Simulation summary

cubic diamond (carbon), Be_{C}–Be_{C} pair, charge +1, spin 1/2, about Cs symmetry, nucleus: C with 4 C at 1.51 to 1.56 Å, 1.51 Å from the atom with the most spin by PBEsol on HSE06 geometries -> isotropic ¹³C hyperfine coupling a -7.28 MHz, axial ¹³C hyperfine coupling b (A∥ = a + 2b) 1.33 MHz, net spin on the atom (in its Voronoi cell) 0.005 electrons